With HSE06 on r2SCAN geometries, we obtain for a Ga atom (bonded to 5 O at 1.87 to 2.04 Å) in a-InGaZnO4 (cooling rate 270 K/ps) (quenched structure 4, no defects) (remark: such values missed their lab check; a learned potential made the glass; the sign means little, as η is near 1) a quadrupole coupling C_Q of ⁷¹Ga of 10.3 MHz.